First-principles data

When a single Cu_Si defect 2.7 Å beneath the Si-terminated IrSi(011) surface (shortest axis b, longest axis c) is calculated with BEEF-vdW on rescaled rev-vdW-DF2 geometries (remark: the same calculation in rev-vdW-DF2 missed its lab check on pure metals), the Cu_Si defect formation energy with chemical potentials from solid Cu and solid Si is 2.63 eV and the E_segr from a like site at 4.5 Å depth to this site (negative if exothermic) is 0.12 eV.

When the reaction Hdmap* → dmap* + H* on Al-terminated θ-CuAl2(001) (Hdmap: 1-dimethylamino-2-propanol, dmap: 1-dimethylamino-2-propoxide) is calculated with rev-vdW-DF2 (remark: this method missed its lab check), the forward barrier Ea,fwd, referenced to the adsorbed reactant is 0.24 eV and the ETS relative to the gas-phase reactant is -1.03 eV.

We ran r²SCAN+rVV10 on the reaction C2H5* → H* + C2H4(g) (β-hydride elimination; the group's β H atom goes to a surface Ge atom that is two bonds from its site) at the two atoms of one dimer (Ge-C2H5 and Ge-H) on Ge monolayer on Si(001)-(2×1), bare except at the reaction site (slab model with a 2.36 nm² lateral cell) (remark: not checked against measurements; a state with two lone dangling bonds may have a lower, spin-polarized form) and found that its reaction energy to the adsorbed products, before desorption is 1.31 eV.

We ran ωB97M-V//ωB97X-D3(BJ) on the gas-phase dissociation SnH3(SiMe3)⁻ → SnH3⁻ + SiMe3 (remark: not checked against measurements; the ion is at best metastable) and found that its fragmentation energy at 0 K is 0.69 eV.

We ran RPBE on r²SCAN+rVV10 geometries on W adatom on a free-standing 1H-WSe2 monolayer containing a single top-layer Se vacancy (remark: the same calculation in r2SCAN+rVV10 missed its lab check) and found that its binding energy at the global-minimum site with respect to the free atom, positive if bound is 4.00 eV, its saddle-point energy for permeation relative to the free atom is -0.36 eV, its most favorable site energy, adatom on the perfect sheet as reference is -3.41 eV and its energy change from an adatom on the pristine sheet to the transition state for crossing the sheet is 0.23 eV.

We ran optB88-vdW//rev-vdW-DF2 on the reaction BH3* + Cl* → BH2* + HCl* on Co(0001) (remark: not checked against measurements) and found that its ΔE of reaction with adsorbates at infinite separation is 1.84 eV.

We ran r²SCAN+rVV10//rev-vdW-DF2 on *CH2C(CH2)C(CH2)CH2 → *CH2C(CH)C(CH2)CH2 + *H on RuAl(100) (Al-terminated) (remark: not checked against measurements) and found that its ΔE of reaction with adsorbates at infinite separation is 1.56 eV.

We ran optB88-vdW//rev-vdW-DF2 on *Rh(CH2CHCH2)(CO)2 + *H → *Rh(CO)2 + *CH3CHCH2 on Rh(111) (remark: the same calculation in rev-vdW-DF2 missed its lab check; DFT didn't follow the whole path) and found that its activation barrier with respect to the separately adsorbed reactants is 1.23 eV.

When the Si–H hydrolysis step for Si(SiH3)3-H in water, facilitated by H3PO4 (silicon cluster model) (reactants plus 3 explicit H2O, etchant conc. 1 M, direct non-adduct route) is calculated with B3LYP-D4/C-PCM (remark: this method missed its lab check), the ΔG at 25 °C from the lower to the upper of the two points defining the ωB97M-V barrier is 149.4 kJ mol⁻¹.

When a Zr atom (bonded to 6 O at 2.01 to 2.16 Å; 1.6 Å into the orthorhombic Hf0.5Zr0.5O2 from the interface) in a stack of o-Hf0.5Zr0.5O2(100) on a-Al2O3 is calculated with PBEsol ΔSCF on HSE06 geometries (remark: atoms' shifts narrowly missed their lab check; one small model of the interface; the alloy is an ordered stand-in), the Zr 3d XPS chemical shift referenced to the mean line in the interior of the orthorhombic Hf0.5Zr0.5O2 is -0.19 eV, the initial-state part of the Zr 3d shift (relative to the mean line inside the orthorhombic Hf0.5Zr0.5O2) is -0.37 eV and the final-state (screening) part of the Zr 3d shift (relative to the mean line inside the orthorhombic Hf0.5Zr0.5O2) is 0.18 eV.

When the addition reaction OsO4 + SiH4 → OsH(O)3(SiH3O) in the gas phase is calculated with ωB97X-D3(BJ), the ΔS‡ (298 K, 1 bar, singlet path, vs. separated reactants) is -125.8 J/(mol K) and the ΔE_ZPE (singlet TS minus separated reactants) is 7.8 kJ mol⁻¹.

We ran LDA on wurtzite BeO doped with 25% Mg on the cation sites (fully relaxed, single Be36Mg12O48 SQS) (remark: not checked against measurements) and found that its thickness coupling coefficient kt² is 7.6 %.

When the gas-phase fragmentation of precursor ion GeF(OH)⁺ to product ion GeF⁺ and neutral OH is calculated with ωB97M-V//ωB97X-D3(BJ) (remark: not checked against measurements), the fragmentation energy at 0 K is 1.44 eV.

When polar orthorhombic (Pca21) HfO2 with Si on 6.25% of the cation sites and Ce on 6.25% of the cation sites (stress-free, one quasi-random Hf28Si2Ce2O64 cell) is calculated with r²SCAN+rVV10, the mean static relative permittivity at constant strain is 24.3, the κ along the long axis a (static, fixed strain) is 19.3, the low-frequency dielectric constant along [010], clamped cell is 25.4 and the εcc(0) at fixed strain, c being the polar axis is 28.3.

When the gas-phase dissociative ionization e⁻ + IrMeF → IrMe + F⁺ + 2 e⁻ is calculated with B2GP-PLYP-D3(BJ)//ωB97X-D3(BJ) (remark: not checked against measurements; a ground state's spin is unsure), the thermodynamic energy threshold E_thr at 0 K is 21.37 eV.

When cyclo[C(CH2CH3)(SiH3)CHCHCHCH] on Ni-terminated δ-Ni2Si(100) (axes b < a < c) is calculated with RPBE//rev-vdW-DF2 (remark: the same calculation in rev-vdW-DF2 missed its lab check on binding energies), the Gibbs adsorption energy within the harmonic approximation at 200 °C and 10 Pa is 0.07 eV, the Gibbs adsorption energy within the harmonic approximation at 300 °C and 10 Pa is 0.39 eV and the Gibbs adsorption energy within the harmonic approximation at 400 °C and 10 Pa is 0.71 eV.

We ran RPBE//rev-vdW-DF2 on SiF2CH3(ads) → CH3(ads) + SiF2(ads) on W(110) and found that its forward barrier Ea,fwd, referenced to the adsorbed reactant is 0.80 eV.

We ran HSE06 on monoclinic ZrO2, space group P21/c, with Ca on 3.12% and Ta on 6.25% of cation sites (fully relaxed, single Zr29Ta2CaO64 SQS) and found that its mean static relative permittivity at constant strain is 19.7, its ε_min^S (static, smallest principal value) is 16.3, its intermediate principal low-frequency dielectric constant at constant strain, ionic plus electronic is 20.5 and its maximum principal value of the clamped static dielectric tensor (constant strain) is 22.2.

We ran RPBE//rev-vdW-DF2 on *Al(CH3)3F + *RhF5 → *Al(CH3)2F + *Rh(CH3)F5 on the mixed Al/Rh-terminated RhAl(110) surface (remark: this method puts whole depositions too far uphill) and found that its ΔE of reaction with adsorbates at infinite separation is 0.25 eV.

When 4H-SiC (P63mc) with P on 2.78% of the C sites (1.3×10²¹ cm⁻³) (periodic array of neutral dopants, site beside 4 Si (hexagonal), at the undoped r2SCAN lattice, site symmetry 3m, no spin-orbit coupling) is calculated with LAK on r²SCAN geometries (remark: the same calculation in HSE06 missed its lab check; another form is close in energy, and other methods may prefer it), the calculated change in Eg with doping (host-like valence edge to host-like conduction edge) is -0.177 eV.

We ran r²SCAN+rVV10 on a C atom (in a molecule with no bond to the surface; bonded to 2 H, O and C) of intact adsorbed BuOH on (101) surface of α-cristobalite SiO2 with a single-silanol density of 4.9 nm⁻² (adsorbed at a surface density of 0.61 × 10¹⁴ per cm²) and found that its C-H bond distance is 1.09 angstrom, its C-O bond distance is 1.44 angstrom, its interatomic distance between bonded C atoms is 1.52 angstrom and its height above the topmost non-hydrogen atom of the adsorbate-free surface is 2.3 angstrom.

When a freestanding HfO2 membrane with (101) faces and 6 cation layers, derived from the tetragonal P42/nmc polymorph (indexed on a 3.6 × 3.6 × 5.2 Å cell, 1×2 cell, bare, doped with 2 La for Hf and 1 O vacancy per 89 Å² cell, dopants in the outermost cation layer) is calculated with r²SCAN+rVV10 (remark: not checked against measurements; the doped film is only metastable), the energy to incorporate lanthanum from hexagonal La2O3 while expelling monoclinic HfO2 is -1.696 eV per La and the vacuum-level offset of the doped film minus that of the undoped film (dopant-side face relative to the opposite face) is -0.62 eV.

When a Ga atom (bonded to 5 O; 3.86 Å from the defect) at an O vacancy (charge +2; the missing O was bonded to 1 In, 1 Ga and 1 Zn; nearest metals Zn at 2.4 Å, In at 2.5 Å, Ga at 2.8 Å, Zn at 3.1 Å and Zn at 3.3 Å) in amorphous In-Ga-Zn-O (In:Ga:Zn = 1:3:2) is calculated with HSE06 on r²SCAN geometries (remark: such values missed their lab check; a learned potential made the glass), the quadrupole interaction constant C_Q of the ⁷¹Ga nucleus is 31.2 MHz.

We ran ωB97M-V//ωB97X-D3(BJ) on the gas-phase dissociative electron attachment e⁻ + RuCpMe(CO) → RuCp(CO) + CH3⁻ (remark: not checked against measurements) and found that its thermodynamic energy threshold E_thr at 0 K is 2.44 eV.

When the etch step *MoOF2 + *F → MoOF3(g) (the Mo is an adatom, and takes F from the terrace) on Mo(110) with its terrace covered by 0.9 F per nm² (periodic surface cell, 1.12 nm² in area) is calculated with r²SCAN+rVV10 (remark: not checked against measurements; a structure isn't fully relaxed; the open-shell product is less sure), the effective activation energy Ea,eff (largest uphill climb from any state to a later one, desorption included) is 4.71 eV.

When gaseous AlFBr2⁻ (doublet, anion of: dibromofluoroaluminium) is calculated with ωB97X-D3(BJ), the vibrational wavenumber in the harmonic approximation (mode 1 out of 6, lowest first) is 84 1/cm, the vibrational wavenumber in the harmonic approximation (mode 2 out of 6, lowest first) is 154 1/cm, the vibrational wavenumber in the harmonic approximation (mode 3 out of 6, lowest first) is 191 1/cm, the vibrational wavenumber in the harmonic approximation (mode 4 out of 6, lowest first) is 325 1/cm, the vibrational wavenumber in the harmonic approximation (mode 5 out of 6, lowest first) is 370 1/cm and the vibrational wavenumber in the harmonic approximation (mode 6 out of 6, lowest first) is 733 1/cm.

When SiFN(CH3)2(ads) → N(CH3)2(ads) + SiF(ads) on RhSi(011) with Si termination, MnP structure type, axes b < a < c is calculated with harmonic transition-state theory on r²SCAN+rVV10//rev-vdW-DF2 (remark: the same calculation in rev-vdW-DF2 missed its lab check on barriers; a lower minimum than the products' lies just after the saddle), the log10 of the backward rate constant in site⁻¹ s⁻¹ at 300 °C and unit coverages is 12.1.

We ran r2SCAN on a Ge vacancy near the interface of SiO2 on relaxed Si0.75Ge0.25(001) (in the Si0.75Ge0.25, 7.9 Å away from interface 1, site bonded to 1 germanium and 3 silicon atoms) (remark: one site in one model; one charge is only metastable; the same calculation in HSE06 missed its lab check) and found that its +2/+1 trap level above the Si0.75Ge0.25 valence band edge is -0.48 eV and its +1/0 trap level above the Si0.75Ge0.25 valence band edge is -0.05 eV.

We ran HSE06 on A15 Nb3Al (Pm-3n, cubic) (r2SCAN-optimized geometry) (remark: the lattice has imaginary phonons at 295 K in one or more functionals) and found that its product of bulk resistivity and electron mean free path, ρ₀λ, for constant mean free path is 7.52 ×10⁻¹⁶ Ω m².

We ran r²SCAN-D4/SMD//B3LYP-D4 on the cleavage of the Ge–Si bond by HCl in water for the Ge(SiH3)(OH)2-SiH3 cluster model of SiGe (direct mechanism with no adduct intermediate, 3 additional explicit waters, preformed etchant complex at 1 mol/L) (remark: this method missed its lab check; ωB97M-V's barriers for Ge and SiGe are far above those from measured etch rates) and found that its free energy of activation ΔG_act (25 °C, max. rise from reactants or any prior minimum, even off-path) is 143.2 kJ mol⁻¹ and its per-bond log10 TST rate (rate in s⁻¹) for 1 M preassociated etchant at T = 25 °C is -12.3.

We ran transition-state theory on rev-vdW-DF2//r²SCAN+rVV10 on the reaction Hf(NMe2)4 → HfC8H24N4(H)* (in which the surface's O-H bond parts, with what it took from the surface in brackets; Hf(NMe2)4 = tetrakis(dimethylamido)hafnium) at a full inhibitor layer of 3-hexyne (bound by hexyne + H* → C6H11*; 2.5 per nm²), less one molecule per cell, on amorphous HfO2 with 6.7 OH/nm² (lateral cell area 1.19 nm², under 10 Pa of gas) (remark: not checked against measurements; an unconfirmed saddle; one patch of a glass that a learned potential made; the product can fall back, so it assumes a further step that takes 1 s; with estimated vibrations) and found that its log10 of the net rate per site in s⁻¹ at 150 °C, for this reaction in the absence of competing ones is -7.8, its log10 of the net rate per site in s⁻¹ at 250 °C, for this reaction in the absence of competing ones is -10.3 and its log10 of the net rate per site in s⁻¹ at 350 °C, for this reaction in the absence of competing ones is -12.0.

We ran ωB97M-V/C-PCM//B3LYP-D4 on Ge–Ge bond oxidation in Ge(GeH3)F2-GeH3 (a germanium cluster model) by H2O2 in aqueous solution (stepwise oxidative pathway, 1 M etchant, 3 added explicit waters) (remark: this method missed its lab check; the change with temperature is unreliable; ωB97M-V's barriers for Ge and SiGe are far above those from measured etch rates) and found that its common logarithm of the transition-state theory (TST) rate per bond per second in 1 molar etchant at 80 °C is -6.8.